Calculated properties

PET-OMat-S (machine-learned potential) predicts that BeZnS2 in #8 has a lowest ω_opt(Γ) (< 0 if imaginary) of 82.57 cm⁻¹.

PBEsol gives Fe7GaAl4 in #164 a lowest ω_opt(Γ) (< 0 if imaginary) of 94.43 cm⁻¹.